[HSE06+D3] F (space group Fmmm), 1 GPa (remark: doubtful: two programs disagree under rVV10): V/N = 14.3 Å³/atom